{"formula": "pristine Ru(0001)", "case": "reaction [C5HF6O2]* + Ru(EtCp)2 → EtCp* + [C5HF6O2]Ru(EtCp)* (Ru(EtCp)2 = bis(ethylcyclopentadienyl)ruthenium) at a full inhibitor layer of hexafluoroacetylacetone (enol) (bound by Hhfac → C5HO2F6* + ½ H2; 2.5 per nm²), lateral cell area: 1.57 nm²", "xc": "rev-vdW-DF2//r2SCAN+rVV10", "remark": "not checked against measurements; from a constrained structure, not a true saddle; its electronic state is in doubt", "transition-state energy referenced to the reactants at infinite separation [eV]": 5.89, "energy barrier with respect to the adsorbed state [eV]": 6.50}
{"formula": "transition state in the aqueous cleavage of the Si-O bond of Si(CH3)3-OSi(OH)3 (a cluster model of a silylated oxide or low-k film) by NH2OH (by its O)", "case": "3 further explicit waters, etchant at 1 mol/L, direct path with no adduct; at this point: Si-O forms and Si-O breaks", "xc": "ωB97M-V/SMD//B3LYP-D4", "WBI of the Si–O bond to the leaving group": 0.11, "IAO net charge q(Si) of the central atom [e]": 1.52, "IAO charge on the leaving O [e]": -1.10, "Wiberg bond index of the forming Si–O bond": 0.54}
{"formula": "4H-SiC", "case": "nearest-neighbor Oᵢ–Oᵢ pair, 4H polytype, charge +1, spin 1/2, about Cs symmetry, nucleus: Si with 2 O at 1.58 to 1.70 Å and 2 C at 1.78 Å, 2.61 Å from the atom with the most spin", "xc": "HSE", "remark": "this charge is never the stable one; the isotropic part lacks core polarization", "²⁹Si principal hyperfine coupling constant (smallest in magnitude) [MHz]": -13.1, "²⁹Si principal hyperfine coupling constant (intermediate in magnitude) [MHz]": -14.3, "largest-magnitude principal value of the ²⁹Si hyperfine tensor [MHz]": -29.4}
{"formula": "fluorosilicate glass (SiOF) with 7% F (modelled as Si36F8O68)", "case": "one Xe atom", "xc": "r2SCAN+rVV10", "remark": "not checked against measurements; the glass is a bond-switching model", "solution energy at the most stable site (relative to the free gas, negative if bound, median of 5 cells) [eV]": -0.30, "zero-point-corrected solution energy at the lowest-energy site (gas-phase reference, negative when bound, median over 5 cells) [eV]": -0.29}
{"formula": "low quartz (SiO₂)", "case": "S_O", "xc": "HSE", "nearest-neighbour S–Si distance, charge state +1 [Å]": 2.17, "S dopant offset from the lattice site at q = +1 [Å]": 0.66, "nearest-neighbour S–Si distance, charge state 0 [Å]": 2.06, "S dopant offset from the lattice site at q = 0 [Å]": 0.64, "nearest-neighbour S–Si distance, charge state -2 [Å]": 2.05, "S dopant offset from the lattice site at q = -2 [Å]": 0.65}
{"formula": "amorphous-phase In₂O₃", "case": "In atom (neighbours O at 2.05, 2.13, 2.17 and 2.20 Å; H at 1.82 Å; nearest metal In at 3.24 Å; 1.82 Å from the defect) at interstitial H (charge -1; as H on metal; nearest metals In at 1.8 Å, In at 2.0 Å, In at 2.5 Å, In at 3.3 Å and In at 3.7 Å)", "xc": "LAK ΔSCF on r2SCAN geometries", "remark": "not checked against measurements; a learned potential made the glass; usually not the lowest form at this charge; without the cell's charged background, about 0.2 eV higher per unit of positive charge", "In 3d XPS binding energy shift vs. the mean over In atoms in the defect-free film [eV]": -0.12}
{"formula": "scission of surface-bound CH₂NC into surface-bound CH₂ and CN on the Al/Co termination of CoAl(110)", "xc": "optB88-vdW//rev-vdW-DF2", "remark": "not checked against measurements", "reaction energy at infinite separation of the adsorbed species [eV]": -0.32}
{"formula": "NH₃ adsorbed on Rh(111)", "case": "simulation cell of 1.01 nm² in the surface plane", "xc": "rev-vdW-DF2", "integral adsorption energy per adsorbate at 1.0 nm⁻² (negative if bound) [eV]": -1.14, "integral adsorption energy per adsorbate at 2.0 nm⁻² (negative if bound) [eV]": -1.05, "integral adsorption energy per adsorbate at 3.0 nm⁻² (negative if bound) [eV]": -0.98, "integral adsorption energy per adsorbate at 4.0 nm⁻² (negative if bound) [eV]": -0.92, "integral adsorption energy per adsorbate at 5.0 nm⁻² (negative if bound) [eV]": -0.78, "integral adsorption energy per adsorbate at 6.0 nm⁻² (negative if bound) [eV]": -0.70}
{"formula": "β-Si₃N₄", "sg": "P6₃/m, no. 176", "case": "nearest-neighbor P_Si–Hᵢ pair, charge -1, spin 1/2, about C1 symmetry, nucleus: N with 3 Si at 1.72 to 1.74 Å, 3.0 Å from the atom with the most spin", "xc": "HSE", "remark": "this charge is never the stable one", "p-orbital spin population in the atom's PAW sphere [electrons]": 0.021}
{"formula": "the gas-phase dissociative ionization e⁻ + GaCl(NH3) → Ga(NH3) + Cl⁺ + 2 e⁻", "xc": "ωB97M-V//ωB97X-D3(BJ)", "remark": "not checked against measurements", "thermodynamic energy threshold E_thr at 0 K [eV]": 17.80}
{"formula": "fluorinated m-HfO₂(-111) with 18.3 F/nm²", "case": "ligand transfer F* + Al(C2H5)3 → C2H5* + AlF(C2H5)2, which hands C2H5 to a top Hf atom (originally bonded to 5 F and 3 O), lateral cell area of 1.31 nm²", "xc": "r2SCAN+rVV10", "remark": "the starting site has a lower form; the surface is metastable, as it has a lower form", "r(C–Hf) for the newly formed bond, product [Å]": 2.20}
{"formula": "the gas-phase ion-pair formation e⁻ + Hf(SiCl3)Cl3 → Hf(SiCl3)Cl2⁺ (rearranged) + Cl⁻ + e⁻", "xc": "B2GP-PLYP-D3(BJ)//ωB97X-D3(BJ)", "remark": "not checked against measurements", "thermodynamic energy threshold E_thr at 0 K [eV]": 7.90}